Computed values

Crystal, Symmetry, Case, Functional, Remark, Result
short-circuited TiN(111)/Hf0.5Zr0.5O2(001)/TiN(111) capacitor with a polar Pca2_1 film and Ti-terminated electrodes, -, "8 cation planes thick, ordered alloy, rock-salt TiN strained to fit the film, abrupt single-domain model, polarization counted from cubic fluorite, polarized from bottom to top, with one added H atom between cation planes 7 and 8 from the bottom, one per 79 Å², neutral cell", RPBE on r2SCAN+rVV10 geometries, not checked against measurements; the film became distorted at an interface, uncorrected formation energy of the extra H referenced to H2 at 0 K 0.33 eV
the gas-phase ligand exchange MoH2Cp2 + Al(N(CH3)2)3 → MoH(N(CH3)2)Cp2 + AlH(N(CH3)2)2, -, -, transition-state theory with Eckart tunneling on r2SCAN-D4//ωB97X-D3(BJ), not checked against measurements, log10 of the high-pressure-limit rate constant (cm³ molecule⁻¹ s⁻¹) at 100 °C -30.0; log10 of the high-pressure-limit rate constant (cm³ molecule⁻¹ s⁻¹) at 200 °C -27.2; log10 of the high-pressure-limit rate constant (cm³ molecule⁻¹ s⁻¹) at 300 °C -25.3; log10 of the high-pressure-limit rate constant (cm³ molecule⁻¹ s⁻¹) at 400 °C -24.0
a-InGaO (In:Ga = 3:1), -, "In atom (bonded to 6 O; 3.68 Å from the defect) at an O vacancy holding two H (charge +2; as one H on metal and a hydroxyl; the missing O was bonded to 3 In and 1 Ga; nearest metals Ga at 2.0 Å, In at 2.1 Å, In at 2.2 Å, In at 2.4 Å and In at 3.6 Å)", r2SCAN meta-GGA, "not checked against measurements; a learned potential made the glass; without the cell's charged background, about 0.2 eV higher per unit of positive charge; with the core hole its sign may differ", "In 1s binding energy shift in the initial-state approximation, relative to the In mean in the pristine film 0.11 eV; initial-state ΔBE(In 1s) vs. the same atom without the defect 0.08 eV"
bixbyite In2O3, -, "Rh atom occupying an In lattice site (Rh_{In}), charge +1, spin 1/2, on the In site with 6 O at a mean 2.18 Å, about Ci symmetry, nucleus: O with 4 In at 2.13 to 2.23 Å, 4.07 Å from the atom with the most spin, mean of 2 alike", r2SCAN on HSE06 geometries, -, e²qQ/h for ¹⁷O -0.89 MHz; local spin population from Voronoi analysis 0.012 electrons
neutral hydrolysis of the Ti–N bond of TiF3-NH2 (a model cluster for the oxidized titanium nitride surface) in water, -, "3 further explicit waters, in pure water, hydrolysis", ωB97M-V/SMD//B3LYP-D4, "this method missed its lab check; the change with temperature is unreliable; the metal has fewer neighbors than in many solids, so may react far more easily than its film; the metal may hold too few waters; ωB97M-V's barriers on metals are below measured ones", "Gibbs free energy barrier at 80 °C (largest rise from the reactants or any preceding minimum) 51.2 kJ/mol; log10 k (Eyring, per bond, k in s⁻¹, 80 °C, pure water) 5.3; Gibbs free energy barrier at 160 °C (largest rise from the reactants or any preceding minimum) 52.7 kJ/mol; log10 k (Eyring, per bond, k in s⁻¹, 160 °C, pure water) 6.6"
reaction Al(iPr-amd)(CH3)* → Al(CH3)* + iPr-amd* on Al-terminated Ni2Al3(10-11), -, "iPr-amd: N,N'-diisopropylacetamidinate", harmonic transition-state theory on optB88-vdW//rev-vdW-DF2, the same calculation in rev-vdW-DF2 missed its lab check on barriers; DFT didn't follow the whole path, "log₁₀ of the forward rate constant kf (s⁻¹) at 200 °C -1.2; log₁₀ of the forward rate constant kf (s⁻¹) at 300 °C 1.3; log₁₀ of the forward rate constant kf (s⁻¹) at 400 °C 3.0; common logarithm of the rate constant of the back reaction in s⁻¹ per site, at 300 °C and unit coverages -0.9"
m-phase HfO2(001) on an amorphous SiO2 layer, -, Si atom (bonded to 3 O at 1.64 to 1.69 Å and 1 N at 1.67 Å; bonded to the added N; 0.6 Å into the amorphous SiO2 from the interface) at an O vacancy with added N (charge -1; 0.3 Å into the monoclinic HfO2 from the interface) in a stack, PBEsol ΔSCF on HSE06 geometries, atoms' shifts narrowly missed their lab check; one small model of the interface; the frozen core made Si's shifts 12% too large in test molecules, "Si 2p chemical shift relative to the same atom in the absence of the defect -1.14 eV; Si 2p binding-energy shift excluding final-state screening, vs. the same atom with no defect -0.94 eV; ΔEB^final(Si 2p), screening term only, vs. the same atom without the defect -0.20 eV"
otherwise clean AlN(10-10) surface, -, "reaction In(CH3)2* → InCH3* + CH3* (decomposition of an adsorbed fragment; the group's CH3 moves to a surface Al atom that is three or more bonds from its site, and its In atom bonds to a surface N atom that is two bonds from its site) at two bonded surface atoms (Al-H and N-In(CH3)2), 1.23 nm² cell", transition-state theory on HSE06-D3(BJ)//r2SCAN+rVV10, r2SCAN+rVV10 missed its lab check on barriers; the saddle may be that of another motion, common logarithm of the barrier-crossing rate coefficient in s⁻¹ at 1600 °C 12.7
reaction CHC* → CH* + C* on Al-terminated D023-ZrAl3(110), -, -, RPBE//rev-vdW-DF2, not checked against measurements, reaction energy for separately adsorbed reactants and products 0.10 eV
H interstitial in amorphous In-Nb-O (In:Nb = 5:1), -, "mean over sites, Fermi level at the conduction band minimum, against ½H2", HSE06 hybrid DFT, "a learned potential made the glass; not checked against measurements; single trapped electrons weren't searched, and may be lower in hybrids", E^f (q = +1) -0.63 eV; DFE in charge state -1 (hydride only in charge state -1) 0.97 eV
reaction HfCp2Cl2* + SiI3* → HfCp2Cl* + SiClI3* on Si-terminated HfSi(210) (axes b < c < a), -, -, harmonic transition-state theory on r2SCAN+rVV10//rev-vdW-DF2, "the same calculation in rev-vdW-DF2 missed its lab check on barriers; an adsorbate has partly split; a pose with a barely broken bond is lower; only an estimate, as no saddle converged", "common logarithm of the rate constant of the back reaction in s⁻¹ per site, at 300 °C and unit coverages 4.8"
ZrO2, "P42/nmc, tetragonal", "Co atom occupying a Zr lattice site (Co_{Zr}), in the growth that favours it most, with chemical potentials relative to the elements of -1.77 eV for Co and -8.96 eV for Zr", r2SCAN with HSE06 band edges, a lower state may be missing; an unsure finite-size correction; not checked against measurements, formation energy E_f of the defect with charge -5 for a Fermi level at the top of the valence band 23.01 eV
α-cristobalite SiO2(101) surface with a single-silanol density of 4.9 nm⁻², -, "reaction O-Ta(NMe2)4* + OH → O-Ta(NMe2)3(OH)* + NMe2 (ligand's substitution by a radical; following O-H* + Ta(NMe2)5 → O-Ta(NMe2)4* + HNMe2; the grafted Ta is bonded to one O of the surface), 1.63 nm² cell", rev-vdW-DF2//r2SCAN+rVV10, not checked against measurements; a lower path may exist; an electron probably moves on adsorption; the saddle may be that of another motion; the surface has already gained unpaired spins, "energy barrier measured from the adsorbed state 1.04 eV; energetic span of the reaction path, desorption included (largest rise from any state to a later one) 1.08 eV"
"Ir(CH2CHCH)* → Ir* + CH2CHCH* (IrAl(110), Al/Ir-terminated, precovered with 5.9 Al(CH3) nm⁻²)", -, 1.02 nm² cell, rev-vdW-DF2, "this method puts whole depositions too far uphill; the layer rearranges into a higher form than its reference, and a lower one may exist; an adsorbed state may be short-lived", reaction energy for separately adsorbed reactants and products 0.95 eV
Al4Sb3As, "P-43m, cubic", "Pd at an interstitial site (Pd_{i}), an ordered alloy, in the growth that favours it most, with chemical potentials relative to the elements of -1.36 eV for Pd", r2SCAN+rVV10 with HSE06 band edges, a lower state may be missing; not converged with the cell's size; the defect may not keep this charge in a larger cell; not checked against measurements, formation energy E_f of the defect with charge +2 for a Fermi level at the top of the valence band 1.64 eV
bare monoclinic HfO2(001), -, "ordered monolayer of the sulfonic acid C10H5F17O3S (R-SO3H → RSO3* + H*, R = 1H,1H,2H,2H-perfluorodecyl, H* on a surface anion), 1.9 molecules per nm², 1 per cell", r2SCAN+rVV10 on rev-vdW-DF2 geometries, not checked against measurements; the surface may rebuild to a lower form; includes a rearrangement of the surface, "per-molecule reaction energy ΔEr (from the uncoated surface and gaseous reactant, ΔEr < 0 favorable) -4.35 eV"
amorphous 5:1:6 indium-gallium-zinc oxide, -, "O atom (bonded to 3 In; to 3 In and 1 Zn without the defect; 2.77 Å from the defect) at an O vacancy holding one H (charge +1; as H on metal; the missing O was bonded to 3 In and 1 Zn; nearest metals Zn at 2.0 Å, In at 2.3 Å, In at 2.4 Å, In at 2.8 Å and In at 2.8 Å)", r2SCAN meta-GGA, "not checked against measurements; a learned potential made the glass; without the cell's charged background, about 0.2 eV higher per unit of positive charge; with the core hole its sign may differ", "O 1s binding energy shift in the initial-state approximation, relative to the O mean in the pristine film 0.01 eV; initial-state ΔBE(O 1s) vs. the same atom without the defect -0.01 eV"
diamond cubic Si, -, "defect pair of F at an interstitial site and a substitutional C dopant (F_{i}–C_{Si}), net spin 0 μB at charge +1 and 1 μB at charge 0", HISS, "one charge is never the lowest (negative U); from an extrapolated curve; such barriers missed their lab check, and real ones can be far lower", "classical barrier to electron trapping by the defect in charge state +1, from configuration-coordinate curves 0.00 eV"
Nb3Al, Pm-3n, "free-standing 1.02 nm diameter [100] nanowire, 24 atoms per repeat, as Al6Nb18", RPBE on rescaled r2SCAN geometries, -, largest local magnetic moment on any atom 0.39 μB; minimum local magnetic moment (negative if antiparallel to the largest) -0.12 μB; net magnetic moment per 24-atom cell (sum of atomic moments) 1.20 μB
zinc-blende GeSi, -, "Fe at an interstitial site (Fe_{i}), ordered model, charge +1, 3 unpaired electrons", r2SCAN meta-GGA, "rough, as its electronic state depends on the k-points", on-site force constant of Fe along the softest direction 3.8 eV/Å²; middle eigenvalue of the on-site force-constant matrix of Fe 3.9 eV/Å²; on-site force constant of Fe along the stiffest direction 6.9 eV/Å²
amorphous La2Si2O7 with one added Mg atom, -, "charge 0, mean over cells' lowest sites", r2SCAN meta-GGA, not checked against measurements; a learned potential made the glass; the glass settled further in some cells, E_sol vs. bulk Mg -0.59 eV; incorporation energy relative to an isolated Mg atom -2.30 eV
hexagonal La2O3, -, Cu atom occupying a La lattice site (Cu_{La}), DD-RSH-CAM, -, "nearest-neighbour distance dNN of Cu (neighbour: O), charge +4 1.90 angstrom; displacement of Cu from the lattice site in charge state +4 0.89 angstrom; nearest-neighbour distance dNN of Cu (neighbour: O), charge +3 1.90 angstrom; displacement of Cu from the lattice site in charge state +3 0.92 angstrom; nearest-neighbour distance dNN of Cu (neighbour: O), charge +1 1.93 angstrom; displacement of Cu from the lattice site in charge state +1 0.87 angstrom"
gaseous HfCpMe2, -, name: (cyclopentadienyl)dimethylhafnium, G0W0@ωB97X-D3(BJ)//ωB97X-D3(BJ), not checked against measurements, "binding energy of the occupied level numbered 1 from the HOMO, degenerate sets counted once 6.1 eV; binding energy of the occupied level numbered 2 from the HOMO, degenerate sets counted once 8.8 eV; binding energy of the occupied level numbered 3 from the HOMO, degenerate sets counted once 9.4 eV; binding energy of the occupied level numbered 4 from the HOMO, degenerate sets counted once 9.7 eV; binding energy of the occupied level numbered 5 from the HOMO, degenerate sets counted once 13.1 eV; binding energy of the occupied level numbered 6 from the HOMO, degenerate sets counted once 13.4 eV"
non-crystalline Nb2O5, -, "reaction Nb-O + NH3 → Nb-NH2 + H-O of one molecule with one Nb-O bond, at one 2.01 Å bond picked as typical, with the attacked Nb bonded to 5 O, and the leaving O to 3 Nb at angles of 105° and 124° to the bond", r2SCAN+rVV10, "barely checked against measurements; a learned potential made the glass; other bonds change too; probably about 0.2 eV too low, to judge by coupled cluster on molecules; the search is unsure in glasses with a metal; includes the molecule's move from another atom, where it may react more easily", energy barrier relative to the most stable pre-reaction complex at the bond 1.76 eV